DFT (PBE) gives rutile FeF2 (space group P42/mnm) (-1% uniaxial strain along [100]) a net spin moment of 0.00 μB/atom. In the lab, FeF2 (amorphous) shows a saturation moment per atom of 1.3 μB (film, approximate; saturated at high field, below 21 K, magnetization). DFT (PBEsol) gives BaSrZr2O6 (space group P4/mmm) a computed band gap of 3.23 eV.